| formula | symmetry | case | theory | remark | result |
|---|---|---|---|---|---|
| gas-phase dissociative electron attachment e⁻ + PhOMe → C7H7O (SMILES [CH2]Oc1ccccc1) + H⁻ | - | parent molecule: anisole | CCSD(T)//ωB97X-D3(BJ) | not checked against measurements | minimum energy thermochemically required for the reaction at 0 K 3.42 eV |
| indium zinc oxide (amorphous, 1 In per 3 Zn) | - | In atom (bonded to 5 O; 3.80 Å from the defect) at an O vacancy (charge +2; the missing O was bonded to 4 Zn; nearest metals Zn at 2.4 Å, Zn at 2.5 Å, Zn at 2.5 Å, Zn at 2.6 Å and Zn at 2.8 Å) | HSE06 on r2SCAN geometries | such values missed their lab check, which had only other elements; a learned potential made the glass | C_Q(¹¹⁵In) 172 MHz |
| a-InGaZnO4 (low density, 4.75 g/cc) | - | O atom (neighbours Ga at 1.86 Å (which has 4 O), Ga at 1.86 Å (4 O), Zn at 2.03 Å (4 O)), melt-quench model no. 3, without defects, 1 eV smearing, energy calibration from the experimental ZnO peak position | r2SCAN with a full core hole | not checked against measurements; a learned potential made the glass | σ_peak (O K-edge absorption, 1st of 2 peaks) 1.22 Mb; absolute height of the 2nd of 2 peaks in the oxygen K-edge absorption spectrum 0.48 Mb |
| orthorhombic (Pca2_1) ZrO2(001) ferroelectric capacitor with B-terminated ZrB2(0001) electrodes at zero bias | - | abrupt single-domain model, 8 cation planes across the film, AlB2-type ZrB2 lattice-matched to the film by strain, polarization (cubic fluorite reference) pointing toward higher plane numbers | r2SCAN+rVV10 | not checked against measurements | average cation charge from Bader analysis in cation layer 7 2.67 e; average cation charge from Bader analysis in cation layer 8 2.46 e |
| single W adatom on the Mo(110) surface whose outermost layer is one-quarter In | - | - | RPBE | not checked against measurements; the added element's arrangement is assumed | surface migration energy by the hopping mechanism, easiest direction 2.126 eV; adatom–surface atom exchange barrier, Eex 2.074 eV |
| bare anatase TiO2(101) slab | - | ordered monolayer of the carboxylic acid C11H5F17O2 (R-COOH → RCOO* + H*, R = 1H,1H,2H,2H-perfluorodecyl, H* on a surface anion), 3.45 molecules per square nanometre, with 2 in the computational cell | r2SCAN+rVV10 on rev-vdW-DF2 geometries | this kind of calculation missed its lab check; such changes were mostly too negative | coating-induced vacuum level shift without band bending 0.57 eV |
| zincite (ZnO) | - | Zn vacancy (VZn), N↑ − N↓ equivalent to 2 μB at q = 0 and 1 μB at q = -1 | HSE06 hybrid DFT | - | mass-weighted structural difference ΔQ = (Σ mi ΔR_i²)^½ between charge states 0 and -1 2.44 amu^½ Å; largest shift in atomic position between the relaxed 0 and -1 charge states 0.15 Å |
| gas-phase dissociation Al(C5Me5)Me⁺ → Al(C5Me5) + CH3⁺ | - | - | ωB97M-V//ωB97X-D3(BJ) | not checked against measurements | dissociation energy at 0 K 6.25 eV |
| a-InGaZnO (In:Ga:Zn = 1:1:4) | - | In atom (neighbours O at 2.10, 2.12, 2.14, 2.24, 2.46 and 2.50 Å; nearest metal Zn at 3.05 Å; 4.4 Å from the defect) at an O vacancy (charge +1; the missing O was bonded to 1 In and 2 Zn; nearest metals Zn at 1.6 Å, Zn at 1.7 Å, Zn at 2.7 Å, In at 3.0 Å and In at 3.1 Å) | r2SCAN meta-GGA | a learned potential made the glass; it may ionize in a larger cell; this form is never the stable one in HSE06 | spin-up minus spin-down s-electron count in the atomic PAW sphere 0.001 electrons; l = 1 projected spin population in the atom's PAW augmentation sphere 0.000 electrons; d contribution to the atomic spin moment inside the PAW sphere 0.000 electrons |
| Ir | Fm-3m, #225 | sheared along [1-10] on (111), cell otherwise free to relax | r2SCAN meta-GGA | past the first instability in r2SCAN | strain perpendicular to the slip plane at a shear strain of 12.2% 1.3 %; strain perpendicular to the slip plane at a shear strain of 14% 1.7 %; strain perpendicular to the slip plane at a shear strain of 15.8% 2.2 %; strain perpendicular to the slip plane at a shear strain of 17.5% 2.8 % |
| gaseous RhCp(PMe3)⁻ | - | doublet, anion of: (cyclopentadienyl)(trimethylphosphine)rhodium | ωB97X-D3(BJ) | - | Hirshfeld charge on Rh -0.08 e; total Hirshfeld charge of the cyclopentadienyl group -0.67 e; Hirshfeld charge on the trimethylphosphine ligand -0.26 e; net Hirshfeld spin population at the Rh site 0.80; Hirshfeld spin population of the cyclopentadienyl (Cp) group 0.12; Hirshfeld spin population on the PMe3 ligand 0.09 |
| silicon (001) (clean, 2x1 reconstruction) | - | band of the twist of GeH2 bonded to Ge and Si (one mode per cell) at the reacting site after the step Ge2H6(g) → Ge2H5* + H* (at neighbouring atoms of two dimers in one row (bare Si and bare Si)), computational cell 2.4 nm² in area | rev-vdW-DF2 | the product may have lower forms | harmonic vibrational wavenumber ν̃ 584 cm-1 |
| SiH2Br2 adsorbed on Si-terminated TaSi2(10-12) | - | - | rev-vdW-DF2 | some starts fell apart, so it may be short-lived | ZPE change on adsorption -0.04 eV; q_Bader(ads) -0.70 e; Δφ on adsorption at 1.53 nm² per adsorbate 0.09 eV; highest harmonic wavenumber of the adsorbate 1460 cm-1 |
| SiGe (space group F-43m) doped with 8.7×10²⁰ cm⁻³ C occupying 3.7% of the Ge sublattice | - | ordered alloy supercell, periodic charge-neutral doping, pristine r2SCAN lattice constants, SOC not included | LAK on r2SCAN geometries | not checked against measurements | energy of the L-point electron valley measured from the conduction-band edge, without doping 0.451 eV |
| L12 NbRu3 | - | - | TASK | not checked against measurements | areal ballistic conductance for transport normal to the (001) plane 1.54 ×10¹⁵ S/m²; areal ballistic conductance for transport normal to the (110) plane 1.53 ×10¹⁵ S/m²; areal ballistic conductance for transport normal to the (111) plane 1.56 ×10¹⁵ S/m²; orientation-averaged ballistic conductance per unit area 1.55 ×10¹⁵ S/m² |
| atomic F adsorbed on TiN(111), with a full layer of O in the places of the next N, and H on one O in three | - | coverage of 1.08 nm⁻² | r2SCAN+rVV10 | an idealized termination; a bond of the surface opens | adsorption-induced deformation energy of the surface 2.63 eV; interaction energy (E_int) of the distorted fragments, adsorbate and surface -6.95 eV; nonlocal correlation contribution to the adsorption energy (dispersion) 0.05 eV; ZPE change on adsorption 0.05 eV; highest harmonic vibrational frequency of the adsorbate 724 cm-1 |
| monocation [Co(H2PO4)(H2O)5]⁺ in water solution | - | octahedral, quartet, ligand bound by 1 phosphoryl O, protonated at phosphoryl O ×2; ligand, in any protonation state: phosphate | ωB97M-V/SMD//B3LYP-D4 with no outer waters | - | q_IAO(Co) 1.43 e; H2PO4 ligand group charge from intrinsic atomic orbital analysis -0.78 e; ⟨q_IAO⟩ of the H₂O ligands 0.07 e; net atomic charge of the most positive H from IAO population analysis 0.437 e; spin population ρs(Co) 2.80 |
| hydroxylated (0001) surface of α-Al2O3 at a bridging OH coverage of 15.3 nm⁻² | - | band of the O-H stretch of weakly hydrogen-bonded OH bonded to two Al (mixed with the O-H stretch of hydrogen-bonded OH bonded to two Al; one mode per cell) at the reacting site after the step O-H* + SiMe3Cl → O-SiMe3* + HCl, computational cell 1.4 nm² in area | r2SCAN+rVV10 | such values missed their lab check in r2SCAN+rVV10; the product may have lower forms | harmonic vibrational wavenumber ν̃ 3846 cm-1; harmonic freq. (deuterated, H → D) 2799 cm-1 |
| vacancy-compensated Ba-doped Pca2₁ ZrO2, Ba on 6.25% of cation sites and vacancies on 3.12% of O sites | - | biaxially strained (-2%) (001) film, one Zr30Ba2O62 special quasi-random supercell, monodomain state, direction 1 the long axis and direction 3 the polar axis, with P measured from fluorite | r2SCAN meta-GGA | not checked against measurements; functionals disagree widely | clamped-film piezoelectric coefficient d33,f along the film normal -2.60 pm/V |
| La5Pb3P | P6_3/mcm, #193 | r2SCAN-optimized geometry | r2SCAN + Boltzmann transport with a constant mean free path | this method missed its lab check; its Fermi surface is small, so slight doping could change this greatly; the mean Hall coefficient's sign depends on the scattering that is assumed; the bands' parts of the mean Hall coefficient nearly cancel, so unequal scattering could change even its sign | normal Hall coefficient at 295 K (low field along a, negative for n-type conduction) 72.9 ×10⁻¹⁰ m³/C; weak-field ordinary Hall constant at 295 K for a c-axis field (positive if hole-like) -267 ×10⁻¹⁰ m³/C; direction-averaged ordinary low-field Hall coefficient RH at 295 K (negative for electrons) -40.2 ×10⁻¹⁰ m³/C |
| interstitial Cl in a non-crystalline In-Ga-Zn mixed oxide (In:Ga:Zn = 1:2:1 by moles of metal) | - | site optimized at q = -1 to chloride, Cl bound to Zn, In and In neighbors at 2.31, 2.96 and 2.99 Å respectively, εF at the CBM, Cl chemical potential from ½Cl2 | HISS | a learned potential made the glass; not checked against measurements; one site in one model | formation energy in charge state -1 -2.06 eV |
| Rh(CH2CCH2)(CO)2 dissociation into Rh(CO)2 and CH2CCH2 on the Si-terminated (011) surface of MnP-type RhSi (lattice axes b < a < c) | - | - | RPBE//rev-vdW-DF2 | - | transition-state energy relative to the adsorbed reactant 0.83 eV |
| indium zinc oxide (amorphous, 1 In per 2 Zn) | - | Zn atom (neighbours O at 1.94, 1.94 and 1.99 Å; nearest metal Zn at 2.63 Å; 1.73 Å from the defect) at an O vacancy (charge +1; the missing O was bonded to 3 Zn; nearest metals Zn at 1.7 Å, Zn at 1.8 Å, Zn at 2.1 Å, Zn at 2.9 Å and Zn at 3.2 Å) | r2SCAN meta-GGA | not checked against measurements; a learned potential made the glass; it may ionize in a larger cell; the isotropic part lacks core polarization; this form is never the stable one in HSE06 | isotropic HFCC of ⁶⁷Zn 230 MHz; smallest-magnitude principal component of the zinc-67 hyperfine interaction 219 MHz; zinc-67 principal hyperfine parameter A of intermediate magnitude 221 MHz; ⁶⁷Zn HFC tensor principal value of greatest magnitude 250 MHz |
| ScAl7N8 | Cm, #8 | Sn replacing Sc (SnSc), ordered structure, atoms exchanged with the bulk elements | r2SCAN with HSE06 band edges | not checked against measurements | defect formation enthalpy with the Fermi energy at midgap 3.78 eV; equilibrium charge state for a mid-gap Fermi level 1 e |